- SrGeO3 (space group P-1), O vacancy, site 2i at 0.04 0.41 0.4, in the growth that favours it most: r²SCAN with HSE06 band edges (remark: further charges may be stable) formation energy at the VBM for charge state +2 -4.24 eV, formation energy at the VBM for charge state +1 -1.65 eV, formation energy at the VBM for charge state 0 0.39 eV
- (100)-oriented monoclinic PbP7 surface (space group #14), P-terminated, with P and Pb beneath: r2SCAN γ_surf 0.54 J m-2
- (100)-oriented triclinic Ta2Mg2O7 surface (space group #2), Mg-terminated, with O beneath: r2SCAN surface relaxation Δz of the outer Mg atoms (relative to the slab center, outward positive) -0.79 Å
- rhombohedral Cd2HgO3 (space group #166), Li-for-Hg substitution, chemical potential limit: equilibrium with host decomposition phases: r²SCAN with HSE06 band edges (remark: further charges may be stable) formation energy at the VBM for charge state +1 2.40 eV, formation energy at the VBM for charge state 0 2.37 eV, formation energy at the VBM for charge state -1 2.77 eV
- monoclinic AlGaCu2Se2S2 (space group #5), S vacancy, under the most favorable growth conditions for the defect: r²SCAN with HSE06 band edges formation energy at the VBM for charge state -4 10.48 eV
- (10-10)-oriented hexagonal NbKS2 surface (space group #194), S-terminated, with KNb beneath, from the bulk band edges: r2SCAN ionisation energy 3.09 eV
- (103)-oriented orthorhombic Rh5SrAs2 surface (space group #71), As-terminated, with 2 Rh beneath: r2SCAN work function Φ 4.13 eV
- tetragonal ZnRh5Sc2B2 (space group #127), dilute Hf solute: r2SCAN (remark: it replaces Sc) enthalpy of dissolution per solute atom at saturation -0.06 eV, solute-induced volume change 0.7 Å³ per solute atom
- monoclinic CuAgGeSe3 (space group #9), Ag vacancy: r²SCAN with HSE06 band edges acceptor level (0/−) above E_v 0.16 eV, acceptor level (0/−) below E_c 0.29 eV
- LiI, Schottky pair, rock-salt: HSE06 formation energy for well-separated, fully charged defects 0.83 eV
- rhombohedral ScInB2O6 (space group #148), Sc vacancy, under the most favorable growth conditions for the defect: r²SCAN with HSE06 band edges defect formation energy at mid-gap 4.00 eV
- Sc2GeTe4 (space group C2/m), (40-1) surface, ending in half a plane of Ge over Te: r²SCAN+rVV10 direction-averaged surface stress (tensile positive) 0.4 N/m
- (001)-oriented tetragonal AlIn2As3 surface (space group #119), terminated by a half-occupied layer of In, with As and Al beneath, from the bulk band edges: r²SCAN+rVV10 E_vac − E_CBM 4.02 eV
- (01-12)-oriented rhombohedral VTiO3 surface (space group #148), O-terminated, with O and TiV beneath: r²SCAN+U γ_surf 1.38 J m-2
- (100)-oriented zinc-blende CdSe surface (space group #216), terminated by a half-occupied layer of Cd, with Se beneath: r²SCAN+rVV10 γ_surf 0.57 J m-2
- (001)-oriented tetragonal In2Pd8Se surface (space group #123), terminated by a half-occupied layer of Se, with 2 Pd beneath: r2SCAN surface relaxation Δz of the outer Se atoms (relative to the slab center, outward positive) -0.27 Å
- (110)-oriented orthorhombic Al2BaSi3O4N4 surface (space group #36), Ba-terminated, with N beneath, from the bulk band edges: r2SCAN ionisation energy 4.84 eV
- cubic PaRbS3 (space group #221), Pa vacancy, under the most favorable growth conditions for the defect: r²SCAN+rVV10 with HSE06 band edges formation energy at the VBM for charge state +1 2.80 eV, formation energy at the VBM for charge state 0 3.28 eV, formation energy at the VBM for charge state -1 4.00 eV, formation energy at the VBM for charge state -2 5.21 eV, formation energy at the VBM for charge state -3 6.25 eV, formation energy at the VBM for charge state -5 7.94 eV
- Li4WO5 (space group P-1), Cl on O's site, site 2i at 0.28 0.01 0.25: HSE06 (remark: further charges may be stable) transition level (+/−) above E_v 4.17 eV, transition level (+/−) below E_c 0.89 eV
- hexagonal InYO3 (space group #185), In vacancy: r²SCAN with HSE06 band edges number of unpaired spins in charge state -2 1, number of unpaired spins in charge state -3 0.00
- La3ScO6 (space group R-3), (21-34) surface, ending in LaO over LaO and O, from the bulk band edges: r2SCAN E_vac − E_CBM 0.22 eV
- AgCuAl2Se4 (space group I-42m), Al vacancy: HSE06 (remark: further charges may be stable) acceptor level (0/−) above E_v 0.47 eV, acceptor level (0/−) below E_c 1.28 eV, double acceptor level (−/2−) above E_v 0.76 eV, double acceptor level (−/2−) below E_c 0.98 eV, triple acceptor level (2−/3−) above E_v 1.17 eV, triple acceptor level (2−/3−) below E_c 0.57 eV
- (001)-oriented monoclinic GaBa2LiS4 surface (space group #11), Ba-terminated, with S beneath: r²SCAN+rVV10 occupied surface-state energy relative to the VBM 0.12 eV, direction-averaged surface stress (tensile positive) -0.1 N/m
- (0001)-oriented rhombohedral MgB9N surface (space group #166), Mg-terminated, with 3 B beneath, from the bulk band edges: r2SCAN ionisation energy 5.29 eV
- (100)-oriented orthorhombic NiLaO3 surface (space group #62), O-terminated, with LaNiO beneath: r2SCAN work function Φ 5.60 eV
- c-In2O3, La-for-In substitution, 24d site (0.28, 0, 0.25), growth conditions most favorable to the defect: r²SCAN with HSE06 band edges defect formation energy at mid-gap 1.07 eV
- bismite (Bi2O3), native Bi interstitial: r²SCAN with HSE06 band edges triple donor level (3+/2+) above E_v 1.92 eV, triple donor level (3+/2+) below E_c 1.45 eV, double donor level (2+/+) above E_v 1.97 eV, double donor level (2+/+) below E_c 1.40 eV, transition level (+/−) above E_v 2.33 eV, transition level (+/−) below E_c 1.04 eV
- chalcopyrite MgSiP2, Si-on-Mg antisite defect, under the most favorable growth conditions for the defect: r²SCAN with HSE06 band edges (remark: further charges may be stable) defect formation energy at mid-gap 0.83 eV
- RbTbS2 (space group R-3m), (10-11) surface, ending in half a plane of Rb over S, from the bulk band edges: r²SCAN+rVV10 (remark: 4f levels left out) ionisation energy 4.56 eV
- (100)-oriented orthorhombic InCo2Sm surface (space group #51), terminated by a half-occupied layer of Co, with SmCoIn beneath: r2SCAN direction-averaged surface stress (tensile positive) 1.9 N/m
- AgMg2AlS4 (space group I-42m), neutral Mg vacancy, Mg-rich: r2SCAN unrelaxed defect formation energy 6.08 eV, change in net magnetic moment 2 μB
- (0001)-oriented trigonal RuTiBaO6 surface (space group #149), terminated by a half-occupied layer of Ba, with 3 O beneath: r2SCAN magnetic moment within the atomic spheres of the uppermost Ru atoms 0.97 μB